Relaxed structures from a DFT study of interstitial Ga near the interface of amorphous HfO2 on amorphous In3GaZn2O8

They can include metastable forms and reference structures, such as a clean host or a free molecule. Learned potentials proposed many of the starting structures, and made any amorphous part.

A periodic cell (Ga11Hf40In30O160Zn20, charge +2, net moment 1 μB), relaxed in HSE06:
261
Lattice="11 0 0 0 11 0 0 0 26.6804" pbc="T T T"
O 4.348 5.793 0.33
In 1.729 9.277 0.313
O 5.087 0.031 0.545
O 3.491 8.304 0.727
Ga 0.826 4.101 0.777
O 10.498 5.408 0.904
In 9.639 1.838 0.984
Zn 5.089 1.899 1.132
O 0.42 7.795 1.133
O 7.034 5.317 1.431
Zn 6.91 7.41 1.444
O 7.443 9.698 1.491
O 8.864 7.375 1.569
In 9.627 9.409 1.823
O 0.6 2.613 1.923
O 0.713 10.217 1.941
In 1.886 0.96 2.011
O 1.941 5.082 1.986
In 4.852 9.532 1.992
In 3.673 6.53 2.119
In 8.904 5.283 2.349
Zn 7.231 0.4 2.395
O 3.569 2.162 2.445
Ga 0.75 6.484 2.428
O 9.252 0.419 2.501
O 6.455 2.283 2.537
Zn 5.972 4.139 2.485
O 9.177 3.221 2.768
O 5.384 7.635 2.77
O 3.118 10.415 2.958
Zn 3.033 3.827 3.288
O 2.142 7.372 3.28
O 4.613 5.044 3.45
O 5.768 10.695 3.591
O 10.502 5.97 3.66
In 1.558 9.251 3.763
Zn 4.233 0.868 3.854
O 10.274 9.094 3.911
Zn 7.799 2.442 3.982
In 0.002 3.373 4.005
O 7.9 5.62 4.233
O 0.673 1.285 4.299
In 9.954 0.117 4.542
In 5.756 6.575 4.675
In 9.231 7.382 4.683
O 1.854 3.962 4.779
O 8.013 0.658 4.938
O 7.27 8.081 4.882
In 6.626 9.913 5.358
O 3.466 1.318 5.506
O 9.791 3.654 5.643
O 7.067 3.072 5.678
O 3.838 6.866 5.738
Ga 8.081 4.641 5.843
O 1.865 9.19 5.818
In 2.602 5.221 6.248
In 1.523 1.189 6.255
O 6.309 5.468 6.331
O 4.736 9.679 6.366
O 10.681 0.02 6.537
O 9.884 7.913 6.561
Ga 3.38 8.413 6.605
Ga 4.241 0.387 6.9
In 7.623 1.409 6.941
Zn 5.496 3.553 6.856
Zn 0.299 9.151 6.98
O 7.46 10.345 7.217
O 5.568 1.531 7.394
O 8.793 5.302 7.443
O 3.822 4.184 7.501
O 0.996 5.494 7.475
In 10.54 3.953 7.672
O 2.713 0.296 7.892
O 0.833 2.258 7.928
Ga 9.132 7.034 7.942
O 9.067 2.265 8.082
Zn 6.431 5.987 8.142
O 2.945 8.055 8.404
In 10.294 0.534 8.572
O 7.529 7.539 8.741
O 6.351 4.009 8.794
O 0.496 9.709 8.88
Zn 1.398 6.646 8.995
In 7.039 9.652 9.099
O 10.379 6.984 9.3
Zn 5.427 1.276 9.4
Zn 2.105 1.963 9.371
In 4.34 4.388 9.539
In 2.613 9.861 9.489
O 4.982 10.351 9.59
O 5.312 6.344 9.748
O 9.054 9.995 9.744
O 7.286 1.163 9.753
In 8.013 3.286 9.764
O 10.005 4.2 9.791
O 3.986 2.391 9.886
O 2.68 5.591 10.204
Ga 10.497 8.745 10.268
O 10.421 1.164 10.518
In 3.745 7.299 10.677
O 1.317 7.903 10.732
O 2.29 0.446 10.752
Ga 9.761 5.855 10.787
In 6.976 7.018 10.982
O 1.644 2.943 11.172
O 7.97 5.22 11.183
O 6.633 9.045 11.153
In 8.536 0.523 11.274
O 9.125 7.605 11.337
O 3.537 9.108 11.537
In 10.613 2.993 11.585
Ga 5.143 10.084 11.551
Zn 0.724 0.309 11.829
O 8.515 2.65 11.777
In 3.552 1.874 11.917
O 4.06 4.007 12.062
In 2.057 4.761 12.067
O 10.789 9.612 12.065
O 10.863 5.179 12.151
O 5.421 0.845 12.258
O 5.28 6.753 12.452
In 1.304 8.242 12.787
Zn 8.084 4.167 12.91
In 9.091 8.728 13.092
O 8.073 10.658 13.071
O 10.799 1.439 13.152
Ga 4.993 5.084 13.17
O 2.217 6.391 13.411
O 2.643 0.939 13.567
O 5.191 9.802 13.659
O 6.411 4.109 13.796
O 1.226 3.813 13.911
O 10.636 7.47 13.896
Zn 5.781 7.966 13.945
O 7.658 7.741 14.14
Hf 6.34 0.366 14.194
Hf 0.064 5.557 14.316
Zn 3.349 10.266 14.301
O 9.27 4.524 14.404
Hf 1.184 1.948 14.626
O 2.225 8.701 14.637
Zn 9.757 0.656 14.686
O 4.319 5.249 14.901
O 5.223 1.907 15.179
O 8.031 0.504 15.413
Hf 3.067 6.878 15.358
O 0.446 10.866 15.363
Zn 8.276 6.697 15.555
O 10.484 2.365 15.71
Hf 5.804 3.893 15.713
O 4.837 7.918 15.684
O 1.481 5.721 15.902
O 2.47 2.238 16.213
O 9.998 5.947 16.218
O 5.81 10.688 16.162
O 3.107 10.609 16.29
O 7.497 2.873 16.405
Hf 9.329 3.818 16.386
O 6.883 5.474 16.403
Hf 1.317 9.699 16.681
Hf 4.277 1.101 16.832
O 2.262 7.793 17.211
O 7.562 7.859 17.176
Hf 5.736 8.908 17.171
Hf 7.78 0.983 17.325
O 4.477 3.628 17.355
O 10.671 8.3 17.39
O 0.166 4.14 17.638
Hf 0.544 6.45 17.576
O 9.427 10.728 17.705
Hf 2.015 3.276 17.815
Ga 4.215 5.597 18.049
O 8.675 4.677 18.179
O 5.92 1.324 18.289
O 9.262 2.126 18.251
Hf 7.247 5.995 18.335
O 5.076 7.374 18.424
Hf 8.981 8.867 18.401
O 4.469 9.931 18.534
O 7.162 10.034 18.52
O 1.266 10.681 18.485
O 3.383 1.885 18.645
O 2.401 5.132 18.735
O 0.932 2.16 19.124
O 5.72 4.951 19.113
Hf 10.483 0.604 19.236
Hf 5.205 2.965 19.49
Hf 10.09 3.715 19.457
O 10.767 5.923 19.494
O 8.38 7.212 19.543
Hf 3.573 8.324 19.574
O 1.556 7.824 19.871
O 10.001 9.541 20.029
Hf 5.883 10.712 20.033
Hf 2.472 0.773 20.117
O 6.856 2.644 20.453
O 3.654 6.563 20.624
O 4.55 1.125 20.712
O 9.842 2.015 20.708
O 8.688 4.591 20.663
Hf 1.558 5.84 20.675
O 2.714 9.855 20.838
O 5.034 9.071 20.943
O 0.615 0.26 21.022
O 0.489 4.054 21.053
O 4.314 3.751 21.155
Hf 9.339 6.384 21.189
Hf 0.689 9.166 21.262
O 7.304 10.667 21.376
O 2.303 1.991 21.742
O 0.137 7.018 21.911
Hf 7.542 3.579 22.039
Hf 0.302 2.196 22.133
O 8.091 7.647 22.131
Hf 4.404 5.559 22.28
O 6.422 5.277 22.373
O 2.277 5.703 22.549
Hf 4.168 2.216 22.691
Hf 3.895 9.223 22.707
Hf 8.216 9.573 22.684
O 10.236 9.434 22.825
O 1.972 8.63 22.868
O 8.852 5.344 23.054
O 4.219 0.124 23.152
O 6.232 2.411 23.218
O 8.954 2.648 23.278
O 4.788 7.429 23.279
O 4.059 4.098 23.65
O 0.601 0.723 23.746
O 0.459 3.303 23.847
Hf 7.283 6.633 23.828
Hf 1.359 6.921 23.867
O 8.638 10.954 24.24
O 7.277 8.695 24.265
O 3.23 1.899 24.599
Hf 9.742 4.25 24.587
Hf 7.561 1.731 24.674
Hf 10.52 10.284 24.733
O 6.153 0.25 24.949
O 10.944 5.953 24.913
O 3.79 9.267 24.875
O 5.771 5.848 25.002
O 2.827 6.346 25.053
Hf 4.148 0.191 25.316
Hf 1.181 1.932 25.298
O 0.609 8.545 25.27
O 8.022 3.557 25.449
O 8.448 6.277 25.461
Hf 3.843 4.356 25.628
Hf 4.508 7.427 25.627
Hf 7.298 9.944 26.113
O 10.873 0.587 26.227
O 10.584 3.133 26.217
O 9.3 9.185 26.223
O 2.15 3.559 26.296
Zn 6.742 4.697 26.318
O 5.261 3.2 26.41
Hf 10.039 7.148 26.385
O 2.4 0.335 26.539
O 7.983 1.002 26.611
O 6.073 8.323 26.568

A periodic cell (Ga11Hf40In30O160Zn20, charge +2, net moment 1 μB), relaxed in HSE06:
261
Lattice="11 0 0 0 11 0 0 0 26.6804" pbc="T T T"
O 4.331 5.779 0.315
In 1.725 9.277 0.314
O 5.079 0.035 0.542
O 3.484 8.296 0.718
Ga 0.825 4.104 0.777
O 10.493 5.406 0.9
In 9.633 1.839 0.987
Zn 5.088 1.907 1.127
O 0.414 7.796 1.133
O 7.028 5.316 1.431
Zn 6.906 7.408 1.444
O 7.437 9.695 1.489
O 8.859 7.373 1.566
In 9.622 9.407 1.823
O 0.598 2.614 1.921
O 0.71 10.22 1.937
In 1.882 0.962 2.014
O 1.937 5.083 1.987
In 4.851 9.53 1.984
In 3.672 6.523 2.11
In 8.902 5.284 2.348
Zn 7.228 0.403 2.385
O 3.567 2.163 2.44
Ga 0.749 6.488 2.43
O 9.248 0.417 2.501
O 6.452 2.285 2.535
Zn 5.976 4.141 2.5
O 9.174 3.22 2.768
O 5.379 7.633 2.764
O 3.118 10.415 2.948
Zn 3.033 3.826 3.288
O 2.144 7.376 3.274
O 4.61 5.045 3.451
O 5.768 10.696 3.583
O 10.499 5.974 3.658
Zn 4.233 0.866 3.849
In 1.557 9.253 3.758
O 10.272 9.095 3.908
Zn 7.798 2.441 3.985
In 0.004 3.372 4.004
O 7.898 5.621 4.232
O 0.675 1.283 4.294
In 9.954 0.117 4.542
In 5.755 6.582 4.675
In 9.23 7.384 4.684
O 1.855 3.965 4.777
O 8.014 0.662 4.943
O 7.271 8.087 4.871
In 6.628 9.919 5.354
O 3.47 1.318 5.502
O 9.797 3.66 5.641
O 7.073 3.077 5.683
O 3.838 6.874 5.728
Ga 8.086 4.646 5.845
O 1.864 9.204 5.809
In 2.606 5.227 6.242
In 1.529 1.183 6.253
O 6.316 5.48 6.334
O 4.738 9.684 6.357
O 10.684 0.022 6.536
O 9.888 7.917 6.559
Ga 3.378 8.421 6.595
Ga 4.246 0.39 6.899
Zn 5.503 3.561 6.857
In 7.626 1.411 6.951
Zn 0.305 9.153 6.982
O 7.46 10.346 7.215
O 5.569 1.538 7.393
O 8.805 5.304 7.444
O 3.828 4.195 7.497
O 1.007 5.499 7.477
In 10.554 3.958 7.669
O 2.721 0.296 7.893
O 0.844 2.259 7.926
Ga 9.146 7.035 7.946
O 9.079 2.274 8.079
Zn 6.431 6.002 8.145
O 2.933 8.061 8.385
In 10.307 0.542 8.571
O 7.542 7.54 8.745
O 6.356 4.025 8.793
O 0.504 9.715 8.882
Zn 1.425 6.662 8.99
In 7.047 9.648 9.097
O 10.401 6.993 9.297
Zn 5.429 1.281 9.4
Zn 2.117 1.963 9.371
In 4.343 4.403 9.534
In 2.623 9.852 9.492
O 4.991 10.353 9.583
O 7.292 1.181 9.736
O 9.061 10.003 9.742
In 8.023 3.304 9.754
O 10.02 4.21 9.79
O 5.314 6.358 9.759
O 3.996 2.407 9.89
O 2.689 5.6 10.215
Ga 10.512 8.754 10.272
O 10.435 1.17 10.516
O 2.306 0.448 10.747
In 3.759 7.287 10.747
O 1.337 7.917 10.746
Ga 9.78 5.868 10.783
In 6.986 7.021 10.99
O 1.651 2.947 11.176
O 7.988 5.234 11.174
O 6.631 9.04 11.153
In 8.543 0.539 11.257
O 9.144 7.619 11.331
Ga 5.149 10.092 11.54
In 10.62 3.002 11.58
O 3.548 9.118 11.555
Zn 0.743 0.324 11.832
O 8.524 2.663 11.766
In 3.565 1.881 11.921
O 4.051 4.011 12.091
In 2.058 4.768 12.075
O 10.809 9.624 12.073
O 5.429 0.839 12.24
O 10.877 5.196 12.153
O 5.268 6.752 12.468
In 1.318 8.257 12.808
Zn 8.086 4.178 12.899
O 8.075 10.664 13.04
In 9.1 8.747 13.082
O 10.807 1.452 13.152
Ga 4.989 5.082 13.2
O 2.248 6.412 13.425
O 2.636 0.943 13.559
O 5.196 9.813 13.69
O 6.418 4.11 13.777
O 1.229 3.833 13.917
O 10.643 7.483 13.902
Zn 5.784 7.976 13.951
O 7.661 7.731 14.097
Hf 6.36 0.369 14.184
Hf 0.067 5.567 14.321
Zn 3.36 10.292 14.327
O 9.277 4.538 14.395
Hf 1.194 1.964 14.626
Zn 9.779 0.667 14.688
O 2.239 8.705 14.681
O 4.331 5.253 14.947
O 5.239 1.9 15.106
O 8.062 0.447 15.399
Hf 3.087 6.881 15.386
O 0.467 10.884 15.379
Zn 8.293 6.702 15.518
O 10.486 2.375 15.71
Hf 5.827 3.882 15.722
O 4.855 7.918 15.704
O 1.488 5.743 15.915
O 2.477 2.298 16.201
O 9.999 5.949 16.222
O 5.854 10.732 16.197
O 3.111 10.675 16.299
O 7.511 2.819 16.382
Hf 9.306 3.822 16.375
O 6.949 5.447 16.366
Hf 1.355 9.72 16.682
Hf 4.325 1.18 16.826
O 7.587 7.861 17.134
Hf 5.765 8.926 17.173
Hf 7.779 0.934 17.309
O 4.675 3.37 17.337
O 2.324 7.797 17.28
O 10.706 8.291 17.396
O 0.109 4.12 17.637
Hf 0.537 6.434 17.583
O 9.43 10.7 17.701
Hf 1.944 3.244 17.828
O 8.643 4.649 18.183
O 5.942 1.247 18.345
O 9.235 2.087 18.273
Hf 7.232 6 18.301
Hf 8.995 8.837 18.389
Ga 4.167 5.742 18.453
O 5.187 7.434 18.485
O 4.454 9.936 18.522
O 7.173 9.991 18.54
O 1.262 10.671 18.506
O 3.341 1.889 18.661
O 2.276 5.072 18.744
O 0.88 2.141 19.139
O 5.75 4.915 19.131
Hf 10.454 0.58 19.255
Hf 5.22 2.918 19.457
Hf 10.038 3.688 19.458
O 10.727 5.929 19.492
O 8.363 7.195 19.525
Hf 3.547 8.389 19.541
O 1.56 7.814 19.92
O 9.988 9.52 20.037
Hf 5.883 10.702 20.033
Hf 2.451 0.777 20.124
O 3.685 6.439 20.391
O 6.856 2.609 20.468
O 4.534 1.107 20.713
O 9.807 1.997 20.727
O 8.664 4.582 20.668
Hf 1.507 5.813 20.655
O 2.698 9.858 20.841
O 4.997 9.058 20.937
O 0.593 0.252 21.038
O 4.305 3.733 21.119
O 0.444 4.05 21.064
Hf 9.316 6.376 21.183
Hf 0.668 9.162 21.277
O 7.282 10.657 21.396
O 2.28 1.998 21.747
O 0.11 7.005 21.925
Hf 7.534 3.555 22.04
Hf 0.274 2.189 22.144
O 8.071 7.642 22.125
Hf 4.407 5.541 22.21
O 6.416 5.263 22.369
O 2.319 5.786 22.486
Hf 4.158 2.217 22.674
Hf 3.878 9.231 22.71
Hf 8.199 9.563 22.696
O 10.218 9.426 22.837
O 1.952 8.653 22.882
O 8.845 5.338 23.054
O 4.202 0.134 23.155
O 6.217 2.41 23.23
O 4.745 7.412 23.222
O 8.951 2.637 23.289
O 4.05 4.121 23.607
O 0.587 0.725 23.753
O 0.454 3.308 23.849
Hf 7.281 6.617 23.824
Hf 1.35 6.932 23.86
O 7.256 8.678 24.268
O 8.624 10.945 24.252
O 3.233 1.925 24.598
Hf 9.733 4.254 24.592
Hf 7.551 1.731 24.684
Hf 10.509 10.283 24.741
O 6.146 0.244 24.947
O 10.944 5.953 24.908
O 3.803 9.267 24.87
O 5.765 5.856 24.995
O 2.816 6.341 25.038
Hf 4.143 0.201 25.312
Hf 1.173 1.936 25.301
O 0.605 8.542 25.269
O 8.013 3.558 25.453
O 8.449 6.268 25.458
Hf 3.836 4.346 25.597
Hf 4.497 7.42 25.621
Hf 7.287 9.937 26.113
O 10.864 0.587 26.232
O 10.578 3.131 26.217
O 9.292 9.179 26.222
O 2.143 3.566 26.29
Zn 6.726 4.697 26.32
O 5.256 3.194 26.386
Hf 10.037 7.145 26.384
O 2.393 0.337 26.527
O 7.971 1.002 26.619
O 6.059 8.32 26.572

A periodic cell (Ga11Hf40In30O160Zn20, charge +1), relaxed in HSE06:
261
Lattice="11 0 0 0 11 0 0 0 26.6804" pbc="T T T"
O 4.333 5.784 0.33
In 1.715 9.269 0.299
O 5.07 0.024 0.537
O 3.473 8.297 0.729
Ga 0.822 4.095 0.771
O 10.496 5.408 0.912
In 9.631 1.833 0.98
Zn 5.083 1.892 1.116
O 0.397 7.803 1.135
O 7.025 5.314 1.439
Zn 6.901 7.407 1.439
O 7.429 9.685 1.49
O 8.853 7.368 1.58
In 9.62 9.403 1.818
O 0.599 2.608 1.926
O 0.71 10.219 1.938
In 1.89 0.955 1.99
O 1.933 5.076 1.985
In 4.849 9.526 1.981
In 3.665 6.526 2.116
Zn 7.224 0.403 2.364
O 3.567 2.16 2.438
In 8.897 5.279 2.353
Ga 0.737 6.481 2.417
O 9.245 0.413 2.499
O 6.444 2.28 2.537
Zn 5.956 4.133 2.479
O 9.172 3.216 2.774
O 5.376 7.631 2.771
O 3.118 10.415 2.954
Zn 3.027 3.824 3.281
O 2.13 7.367 3.275
O 4.607 5.041 3.454
O 5.77 10.697 3.58
O 10.499 5.969 3.662
Zn 4.233 0.866 3.848
In 1.555 9.25 3.751
O 10.271 9.096 3.909
Zn 7.787 2.436 3.983
In 0.006 3.371 4.004
O 7.902 5.622 4.24
O 0.67 1.286 4.306
In 9.955 0.117 4.541
In 5.762 6.576 4.674
In 9.233 7.384 4.683
O 1.86 3.962 4.781
O 8.017 0.664 4.945
O 7.274 8.086 4.876
In 6.63 9.922 5.348
O 3.476 1.318 5.506
O 9.807 3.668 5.647
O 7.082 3.075 5.689
O 3.844 6.873 5.729
O 1.866 9.198 5.806
Ga 8.094 4.644 5.851
In 2.619 5.221 6.246
In 1.533 1.178 6.255
O 6.321 5.477 6.337
O 4.742 9.682 6.355
O 10.685 0.018 6.541
O 9.896 7.912 6.56
Ga 3.381 8.421 6.596
Ga 4.253 0.389 6.904
Zn 5.513 3.558 6.873
In 7.639 1.409 6.956
Zn 0.311 9.151 6.985
O 7.469 10.343 7.21
O 5.58 1.534 7.393
O 3.84 4.201 7.512
O 8.808 5.303 7.453
O 1.017 5.502 7.475
In 10.567 3.96 7.672
O 2.724 0.286 7.889
O 0.856 2.259 7.927
Ga 9.157 7.034 7.951
O 9.094 2.275 8.08
Zn 6.436 5.999 8.148
O 2.941 8.061 8.388
In 10.322 0.539 8.58
O 7.552 7.544 8.744
O 6.365 4.016 8.801
O 0.52 9.711 8.884
Zn 1.433 6.661 8.996
In 7.064 9.661 9.097
O 10.416 6.994 9.298
Zn 5.447 1.28 9.406
Zn 2.119 1.963 9.378
In 2.635 9.855 9.499
In 4.349 4.394 9.56
O 4.999 10.353 9.572
O 7.312 1.17 9.727
O 9.083 10.006 9.743
In 8.045 3.311 9.753
O 10.046 4.212 9.789
O 5.326 6.354 9.752
O 3.999 2.389 9.874
O 2.689 5.609 10.218
Ga 10.536 8.757 10.29
O 10.459 1.173 10.522
In 3.773 7.29 10.734
O 2.306 0.451 10.751
Ga 9.806 5.873 10.788
O 1.336 7.921 10.769
In 7.01 7.033 10.979
O 6.648 9.051 11.141
O 1.675 2.959 11.185
O 8.011 5.243 11.16
In 8.563 0.546 11.26
O 9.165 7.628 11.334
O 3.562 9.121 11.539
Ga 5.162 10.094 11.539
In 10.643 3.007 11.591
O 8.543 2.67 11.753
Zn 0.76 0.331 11.867
In 3.573 1.878 11.919
O 4.086 4.024 12.013
In 2.075 4.778 12.098
O 10.825 9.633 12.093
O 5.436 0.841 12.223
O 10.885 5.194 12.164
O 5.303 6.77 12.437
In 1.334 8.258 12.841
Zn 8.146 4.197 12.893
O 8.074 10.665 13.028
Ga 5.046 5.079 13.123
In 9.112 8.757 13.092
O 10.815 1.475 13.164
O 2.249 6.407 13.44
O 2.636 0.951 13.56
O 6.455 4.083 13.71
O 5.2 9.816 13.681
O 1.242 3.847 13.937
O 10.645 7.492 13.915
Zn 5.799 7.978 13.952
O 7.675 7.721 14.088
Hf 6.367 0.367 14.189
Zn 3.366 10.294 14.345
O 9.289 4.563 14.409
Hf 0.083 5.587 14.36
Zn 9.789 0.693 14.714
Hf 1.208 1.976 14.66
O 2.253 8.701 14.717
O 4.366 5.228 14.838
O 5.234 1.899 15.058
O 8.07 0.417 15.398
Hf 3.144 6.833 15.421
O 0.48 10.904 15.378
Zn 8.31 6.718 15.533
O 10.485 2.397 15.716
Hf 5.864 3.87 15.656
O 4.88 7.934 15.697
O 1.478 5.795 15.953
O 2.469 2.354 16.229
O 5.853 10.762 16.202
O 7.525 2.803 16.337
O 6.954 5.443 16.349
O 10.003 5.958 16.258
O 3.108 10.719 16.299
Hf 9.299 3.845 16.397
Hf 1.375 9.727 16.684
Hf 4.341 1.216 16.826
O 7.586 7.867 17.13
Hf 5.756 8.942 17.2
Hf 7.771 0.93 17.311
O 4.745 3.325 17.278
O 2.363 7.862 17.349
O 10.714 8.302 17.403
O 0.074 4.124 17.659
Hf 0.566 6.464 17.655
O 9.429 10.699 17.697
Ga 4.214 5.684 17.821
Hf 1.908 3.28 17.875
O 8.593 4.636 18.207
O 9.216 2.083 18.281
Hf 7.188 6.017 18.303
O 5.944 1.267 18.357
Hf 8.99 8.836 18.383
O 5.206 7.443 18.487
O 4.448 9.94 18.536
O 7.174 10.003 18.53
O 1.261 10.688 18.498
O 3.342 1.938 18.676
O 2.223 5.094 18.795
O 5.657 4.949 19.027
O 0.866 2.137 19.154
Hf 10.446 0.575 19.257
Hf 5.202 2.976 19.441
Hf 10.004 3.686 19.477
O 10.685 5.907 19.523
O 8.342 7.198 19.528
Hf 3.521 8.291 19.486
O 1.473 7.779 19.85
O 9.975 9.52 20.034
Hf 5.863 10.699 20.034
Hf 2.461 0.744 20.099
O 6.828 2.665 20.47
O 3.598 6.582 20.62
O 4.523 1.103 20.717
O 9.797 1.973 20.734
O 8.652 4.579 20.704
Hf 1.504 5.808 20.677
O 2.684 9.8 20.8
O 5.014 9.068 20.938
O 0.604 0.233 21.03
O 4.302 3.746 21.139
O 0.423 4.028 21.075
Hf 9.296 6.381 21.183
Hf 0.665 9.134 21.255
O 7.293 10.681 21.383
O 2.281 1.977 21.728
O 0.089 7.005 21.936
Hf 0.284 2.176 22.119
Hf 7.49 3.576 22.058
O 8.049 7.653 22.128
Hf 4.367 5.546 22.237
O 6.386 5.285 22.372
O 2.247 5.68 22.552
Hf 4.143 2.203 22.662
Hf 3.878 9.197 22.663
Hf 8.188 9.576 22.683
O 10.205 9.434 22.828
O 1.946 8.609 22.86
O 4.191 0.099 23.139
O 8.811 5.35 23.081
O 6.197 2.404 23.244
O 8.912 2.645 23.297
O 4.766 7.412 23.283
O 4.034 4.092 23.633
O 0.587 0.707 23.75
O 0.43 3.281 23.847
Hf 7.246 6.636 23.825
Hf 1.335 6.906 23.857
O 7.248 8.697 24.27
O 8.613 10.951 24.256
O 3.209 1.884 24.583
Hf 9.72 4.235 24.578
Hf 7.533 1.733 24.688
Hf 10.498 10.277 24.727
O 6.132 0.241 24.948
O 10.917 5.941 24.915
O 3.761 9.252 24.869
O 5.748 5.835 25.006
O 2.802 6.337 25.06
Hf 4.128 0.174 25.291
Hf 1.167 1.925 25.29
O 0.583 8.535 25.268
O 8.018 3.549 25.48
O 8.409 6.3 25.479
Hf 3.838 4.351 25.61
Hf 4.481 7.42 25.615
Hf 7.277 9.934 26.107
O 10.854 0.584 26.228
O 10.577 3.133 26.223
O 9.282 9.18 26.229
O 2.145 3.549 26.29
Zn 6.733 4.707 26.32
O 5.257 3.194 26.399
Hf 10.017 7.141 26.38
O 2.386 0.327 26.532
O 7.955 0.995 26.631
O 6.046 8.318 26.572
